Simulation summary

Hg<sub>2</sub>AlPSe<sub>2</sub> [Cmc2<sub>1</sub>] by DFT (r2SCAN) → mean electron effective mass 0.12 m_e
BaAg<sub>2</sub> [Imma] by DFT (PBEsol) → formation energy -0.25 eV/atom
KTeO<sub>2</sub>F [Cc] by DFT (r2SCAN) → formation energy -1.72 eV/atom
AlTeBr [P6<sub>3</sub>mc] by r2SCAN+rVV10 → density 4.00 g/cm³, energy above competing phases -19 meV/atom, cohesive energy 3.44 eV/atom
NaCdAs [P4/nmm] by r2SCAN+rVV10 → mean electron effective mass 0.06 m_e
LaTaSiO<sub>6</sub> [P312] by hybrid DFT (HSE06) → calculated band gap 5.30 eV
SrBi<sub>2</sub>Sb<sub>2</sub>O<sub>9</sub> [I4/mmm] by DFT (r2SCAN) → volume 13.3 Å³/atom
KTaB4 [P6/mmm] by DFT (r2SCAN) → volume 11.3 Å³/atom